LAK on r²SCAN geometries gives an O atom (of a hydroxyl; neighbours Zn at 2.04 Å (which has 5 O), Zn at 2.08 Å (4 O), In at 2.26 Å (5 O); H at 0.989 Å; 0.99 Å from the defect) at interstitial H (charge -1; as a hydroxyl; nearest metals Zn at 2.4 Å, Zn at 2.5 Å, In at 2.7 Å, In at 2.9 Å and In at 3.0 Å) in amorphous InGaZnO_x (In/Ga/Zn molar ratio 2/1/2) (remark: such values missed their lab check; a learned potential made the glass; it may ionize in a larger cell; metals trap two of the electrons, and in HSE06 such forms are almost never as stable as charge +1; includes a lasting rearrangement of the glass) a C_Q(¹⁷O) of -4.32 MHz and an EFG asymmetry parameter η of 0.37.
DFT (r2SCAN) gives an O atom (bonded to 1 Ga and 2 Zn; 2.58 Å from the defect) at interstitial H (charge -1; as H on metal; nearest metals Ga at 1.6 Å, Ga at 2.7 Å, Zn at 3.0 Å, Zn at 3.0 Å and Ga at 3.1 Å) in a-GaZnO (Ga:Zn = 2:1) (remark: such values missed their lab check; a learned potential made the glass; usually not the lowest form at this charge) a C_Q(¹⁷O) of 5.02 MHz and an EFG asymmetry parameter η of 0.79.
HSE06 on r²SCAN geometries gives an O atom (bonded to 1 Ga and 2 Zn; 2.93 Å from the defect) at an O vacancy (charge 0; the missing O was bonded to 1 Ga and 3 Zn; nearest metals Ga at 1.4 Å, Zn at 1.7 Å, Zn at 2.0 Å, Zn at 2.3 Å and Zn at 3.4 Å) in a-GaZnO (Ga:Zn = 1:5) (remark: such values missed their lab check; a learned potential made the glass) a C_Q(¹⁷O) of 3.79 MHz.
HSE06 on r²SCAN geometries gives an O atom (bonded to 2 Ga and 2 Zn; 3.27 Å from the defect) at an O vacancy with one H 2.1 Å away (charge -1; as H on metal; the missing O was bonded to 3 Ga; the metals nearest to the vacant site are Ga at 1.5 Å, Ga at 1.7 Å, Ga at 2.5 Å, Ga at 3.5 Å and Zn at 3.5 Å) in a-GaZnO (Ga:Zn = 5:1) (remark: such values missed their lab check; a learned potential made the glass; metals trap two of the electrons) a C_Q(¹⁷O) of -4.74 MHz.
LAK on r²SCAN geometries gives an O atom (bonded to 2 In and 1 Ga at 1.92 to 2.18 Å) in a-InGaO (In:Ga = 2:1) (quenched sample no. 4, free of defects) (remark: such values missed their lab check; a learned potential made the glass) a C_Q(¹⁷O) of 4.43 MHz.
HSE06 on r²SCAN geometries gives an O atom (neighbours Zn at 1.89 Å (which has 4 O), Zn at 1.94 Å (3 O), In at 2.05 Å (4 O), Zn at 2.33 Å (5 O); 3.89 Å from the defect) at an O vacancy with one H 2.7 Å away (charge -1; as H on metal; the missing O was bonded to 1 In and 3 Zn; the metals nearest to the vacant site are In at 1.4 Å, Zn at 2.2 Å, Zn at 2.4 Å, Zn at 3.0 Å and In at 3.2 Å) in amorphous InGaZnO4 (remark: such values missed their lab check; a learned potential made the glass; metals trap two of the electrons, and in HSE06 such forms are almost never as stable as charge +1; includes a lasting rearrangement of the glass) a C_Q(¹⁷O) of 4.19 MHz and an EFG asymmetry parameter η of 0.86.
DFT (r2SCAN) gives an O atom (neighbours Ga at 1.92 Å (which has 3 O), In at 2.10 Å (6 O), In at 2.12 Å (6 O); 3.14 Å from the defect) at an O vacancy with one H 3.3 Å away (charge -1; as H on metal; the missing O was bonded to 2 Ga and 1 Zn; the metals nearest to the vacant site are Ga at 1.6 Å, In at 2.0 Å, Ga at 2.2 Å, Zn at 3.3 Å and In at 3.7 Å) in amorphous InGaZnO_x (In/Ga/Zn molar ratio 10/1/1) (remark: such values missed their lab check; a learned potential made the glass; it may ionize in a larger cell; metals trap two of the electrons, and in HSE06 such forms are almost never as stable as charge +1; includes a lasting rearrangement of the glass) a C_Q(¹⁷O) of 2.99 MHz and an EFG asymmetry parameter η of 0.70.
HSE06 on r²SCAN geometries predicts that an O atom (bonded to 4 In; 3.19 Å from the defect) at interstitial H (charge -1; as a hydroxyl; nearest metals In at 2.5 Å, In at 2.6 Å, In at 2.7 Å, In at 2.8 Å and In at 2.9 Å) in amorphous In2O3 (remark: such values missed their lab check; a learned potential made the glass; it may ionize in a larger cell; metals trap two of the electrons, and in HSE06 such forms are almost never as stable as charge +1; includes a lasting rearrangement of the glass) has a C_Q(¹⁷O) of 1.30 MHz.
DFT (r2SCAN) gives an O atom (bonded to 3 In and 1 Ga; 4.00 Å from the defect) at interstitial H (charge +1; as a hydroxyl; nearest metals In at 2.6 Å, Ga at 2.6 Å, Ga at 2.7 Å, In at 2.9 Å and In at 2.9 Å) in a-InGaO (In:Ga = 3:1) (remark: such values missed their lab check; a learned potential made the glass) a C_Q(¹⁷O) of 1.56 MHz and an EFG asymmetry parameter η of 0.74.
r²SCAN with semicore states gives an O atom (bonded to 4 In at 2.12 to 2.31 Å) in a-InZnO (In:Zn = 5:1) (quenched sample no. 7, free of defects) (remark: such values missed their lab check; a learned potential made the glass) a C_Q(¹⁷O) of 2.84 MHz.
DFT (r2SCAN) predicts that an O atom (bonded to 2 In and 2 Zn; 3.61 Å from the defect) at an O vacancy (charge 0; the missing O was bonded to 2 In and 2 Zn; nearest metals In at 1.7 Å, Zn at 1.7 Å, In at 2.4 Å, Zn at 2.7 Å and Zn at 3.1 Å) in amorphous InGaZnO_x (In/Ga/Zn molar ratio 5/1/6) (remark: such values missed their lab check; a learned potential made the glass) has a C_Q(¹⁷O) of 1.87 MHz and an EFG asymmetry parameter η of 0.64.
r²SCAN with semicore states predicts that an O atom (bonded to 1 In and 2 Ga at 1.86 to 2.10 Å) in a-InGaO (In:Ga = 1:1) (quenched sample no. 7, free of defects) (remark: such values missed their lab check; a learned potential made the glass) has a C_Q(¹⁷O) of 4.95 MHz.
HSE06 on r²SCAN geometries predicts that an O atom (bonded to 1 In and 3 Zn; 2.90 Å from the defect) at an O vacancy (charge 0; the missing O was bonded to 4 Zn; nearest metals Zn at 1.6 Å, Zn at 1.7 Å, Zn at 1.8 Å, Zn at 2.4 Å and Zn at 3.4 Å) in amorphous In-Zn oxide (In:Zn = 1:2) (remark: such values missed their lab check; a learned potential made the glass) has a C_Q(¹⁷O) of 2.10 MHz.
LAK on r²SCAN geometries gives an O atom (bonded to 1 In, 2 Ga and 1 Zn; 3.63 Å from the defect) at an O vacancy (charge +2; the missing O was bonded to 1 In, 1 Ga and 1 Zn; nearest metals Zn at 2.3 Å, In at 2.4 Å, Ga at 2.6 Å, In at 3.0 Å and In at 3.2 Å) in amorphous InGaZnO_x (In/Ga/Zn molar ratio 2/3/1) (remark: such values missed their lab check; a learned potential made the glass; includes a lasting rearrangement of the glass) a C_Q(¹⁷O) of 3.65 MHz.
LAK on r²SCAN geometries predicts that an O atom (bonded to 1 In and 2 Zn; 2.85 Å from the defect) at an O vacancy (charge 0; the missing O was bonded to 4 Zn; nearest metals Zn at 1.6 Å, Zn at 1.8 Å, Zn at 1.9 Å, Zn at 2.6 Å and Ga at 3.5 Å) in amorphous InGaZnO_x (In/Ga/Zn molar ratio 1/3/6) (remark: such values missed their lab check; a learned potential made the glass) has a C_Q(¹⁷O) of 4.33 MHz.
DFT (r2SCAN) gives an O atom (bonded to 1 In, 2 Ga and 1 Zn; 2.94 Å from the defect) at interstitial H (charge +1; as a hydroxyl; nearest metals Zn at 2.4 Å, Zn at 2.5 Å, In at 2.5 Å, Ga at 2.7 Å and In at 2.7 Å) in amorphous InGaZnO_x (In/Ga/Zn molar ratio 2/1/3) (remark: such values missed their lab check; a learned potential made the glass; includes a lasting rearrangement of the glass) a C_Q(¹⁷O) of 2.26 MHz and an EFG asymmetry parameter η of 0.63.